| compound | symmetry | system | functional | remark | result |
|---|---|---|---|---|---|
| monoclinic W4SeTe7 | #6 | (001) plane strained biaxially by -1.5% | PBE+D3(BJ) | - | energy relative to the unstrained cell 5.285 meV/atom; mean in-plane stress, positive in tension -2.499 GPa |
| orthorhombic Ba2ZrTiO6 | #25 | (001) plane strained biaxially by -2% | SevenNet-0+D3(BJ) (machine-learned potential) | - | energy relative to the unstrained cell 11.14 meV/atom; mean in-plane stress, positive in tension -6.230 GPa |
| monoclinic CdZn3O4 | #8 | (001) plane strained biaxially by +2.25% | SevenNet-l3i5 (machine-learned potential) | - | energy relative to the unstrained cell 6.132 meV/atom; mean in-plane stress, positive in tension 3.274 GPa |
| trigonal Ga5AlP6 | #156 | [0001]–[1-100] shear strain: +4.5% | PET-OMAD-S (machine-learned potential) | - | energy relative to the unstrained cell 4.817 meV/atom; shear stress 1.686 GPa |
| RuCoCuAl3 | Amm2 | -1.2% uniaxial strain along [100] | CHGNet 0.3.0 (machine-learned potential) | - | energy relative to the unstrained cell 0.549 meV/atom; uniaxial stress, positive in tension -1.093 GPa |
| monoclinic Al3GaO6 | #8 | (010) plane strained biaxially by +1.5% | DFT (r2SCAN) | - | energy relative to the unstrained cell 5.841 meV/atom; mean in-plane stress, positive in tension 6.338 GPa |
| tetragonal NiCuAl2 | #123 | (100) plane strained biaxially by -0.5% | MACE-MPA-0 (machine-learned potential) | - | energy relative to the unstrained cell 0.225 meV/atom; mean in-plane stress, positive in tension -0.563 GPa |
| trigonal In3GaTe2Se2 | #156 | (0001) plane strained biaxially by -1.2% | r2SCAN+rVV10 | - | energy relative to the unstrained cell 2.235 meV/atom; mean in-plane stress, positive in tension -0.974 GPa |
| monoclinic ZrTi3Si4 | #9 | (001) plane strained biaxially by +0.75% | PET-MAD-S 1.6 (machine-learned potential) | - | energy relative to the unstrained cell 1.596 meV/atom; mean in-plane stress, positive in tension 2.152 GPa |
| In4Al2P3Sb3 | P3m1 | +1.5% uniaxial strain along [0001] | DFT-PBE | - | energy relative to the unstrained cell 1.795 meV/atom; uniaxial stress, positive in tension 1.311 GPa |
| rhombohedral In3AlO6 | #146 | (10-10) plane strained biaxially by -1.2% | MACE-MPA-0 (machine-learned potential) | - | energy relative to the unstrained cell 2.905 meV/atom; mean in-plane stress, positive in tension -3.288 GPa |
| rhombohedral Zn4SeTe3 | #160 | ε_[0001] = +0.75%, uniaxial | DFT-PBE | - | energy relative to the unstrained cell 0.337 meV/atom; uniaxial stress, positive in tension 0.578 GPa |
| orthorhombic RhCoAs | #62 | ε_[010] = +2.4%, uniaxial | DFT-PBEsol | doubtful: it includes the strain energy of another functional's geometry | energy relative to the unstrained cell 7.858 meV/atom |
| orthorhombic GaAl2N3 | #71 | (001) biaxial strain, ε∥ = +2%, ε⊥ = 0 | SevenNet-l3i5+D3(BJ) (machine-learned potential) | - | energy relative to the unstrained cell 13.12 meV/atom; mean in-plane stress, positive in tension 11.72 GPa |
| orthorhombic Sr4AuInN2 | #38 | ε_[100] = +2.4%, uniaxial | SevenNet-l3i5 (machine-learned potential) | - | energy relative to the unstrained cell 2.427 meV/atom; uniaxial stress, positive in tension 1.260 GPa |
| trigonal CoNi2Si6 | #164 | (0001) biaxial strain, ε∥ = +1.5%, ε⊥ = 0 | GFN1-xTB (tight binding) | - | energy relative to the unstrained cell 5.574 meV/atom; mean in-plane stress, positive in tension 3.692 GPa |
| monoclinic Sc5InAlN7 | #8 | (001) plane strained biaxially by -0.8% | PET-OMat-S (machine-learned potential) | - | energy relative to the unstrained cell 2.013 meV/atom; mean in-plane stress, positive in tension -3.572 GPa |
| monoclinic PtNi7Si8 | #8 | ε_[010] = +3%, uniaxial | r2SCAN+rVV10 | doubtful | energy relative to the unstrained cell 3.672 meV/atom |
| orthorhombic SnSiGe2 | #25 | (010) plane strained biaxially by -3% | PET-OMAD-S (machine-learned potential) | - | energy relative to the unstrained cell 16.76 meV/atom; mean in-plane stress, positive in tension -3.540 GPa |
| tetragonal SrIn2Ag | #123 | ε_[100] = -1.5%, uniaxial | DFT-PBE | doubtful | energy relative to the unstrained cell 0.879 meV/atom |
| rhombohedral Ni3Fe | #166 | ε_[11-20] = +2%, uniaxial | MACE-MPA-0 (machine-learned potential) | - | energy relative to the unstrained cell 2.797 meV/atom; uniaxial stress, positive in tension 3.821 GPa |
| tetragonal In3GaP4 | #115 | (001) plane strained biaxially by +1.6% | DFT-PBE | - | energy relative to the unstrained cell 3.522 meV/atom; mean in-plane stress, positive in tension 1.414 GPa |
| rhombohedral SnGe | #166 | (0001) biaxial strain, ε∥ = +3%, ε⊥ = 0 | PET-MAD-S 1.6 (machine-learned potential) | - | energy relative to the unstrained cell 16.71 meV/atom; mean in-plane stress, positive in tension 2.890 GPa |
| cubic Cs2KInI6 | #225 | (001) plane strained biaxially by +1.2% | DFT (r2SCAN) | - | energy relative to the unstrained cell 1.168 meV/atom; mean in-plane stress, positive in tension 0.335 GPa |
| orthorhombic PbZrO3 | #38 | (010) plane strained biaxially by -0.8% | PET-OMat-S (machine-learned potential) | - | energy relative to the unstrained cell 1.178 meV/atom; mean in-plane stress, positive in tension -1.634 GPa |
| monoclinic ZrMoO5 | #6 | (010) biaxial strain, ε∥ = +2%, ε⊥ = 0 | MACE-MPA-0 (machine-learned potential) | - | energy relative to the unstrained cell 9.103 meV/atom; mean in-plane stress, positive in tension 4.460 GPa |
| orthorhombic InGa2P2As | #44 | ε_[100] = +2.4%, uniaxial | GFN1-xTB (tight binding) | - | energy relative to the unstrained cell 3.530 meV/atom; uniaxial stress, positive in tension 1.959 GPa |
| tetragonal AlInMnNi | #123 | (001) plane strained biaxially by +1% | MACE-MPA-0 (machine-learned potential) | - | energy relative to the unstrained cell 0.850 meV/atom; mean in-plane stress, positive in tension 0.921 GPa |
| Bi2S3 | - | 2D form, uniaxial Δa/a0 = +1.5%, with a the shortest lattice vector | PET-MAD-S 1.6 (machine-learned potential) | - | energy relative to the unstrained cell 1.106 meV/atom; uniaxial stress, positive in tension 0.851 N/m |
| cubic AlB3As4 | #215 | (001) plane strained biaxially by -1.5% | MACE-MPA-0 (machine-learned potential) | - | energy relative to the unstrained cell 3.035 meV/atom; mean in-plane stress, positive in tension -2.061 GPa |
| monoclinic In2Ga3AlAs6 | #8 | ε_[100] = +1%, uniaxial | PET-OMat-S (machine-learned potential) | - | energy relative to the unstrained cell 0.768 meV/atom; uniaxial stress, positive in tension 0.969 GPa |
| 10H-ZnS | #186 | (10-10) biaxial strain, ε∥ = +3%, ε⊥ = 0 | Stillinger-Weber (force field) | - | energy relative to the unstrained cell 16.86 meV/atom; mean in-plane stress, positive in tension 4.443 GPa |